Calculated properties

GGA-PBE run on hexagonal Ta5MoN6 [P-6m2, hexagonal], under biaxial strain of +1.2% in the (0001) plane finished: density of electronic states g(E) within roughly 0.4 eV on either side of the Fermi level = 0.174 states/eV per atom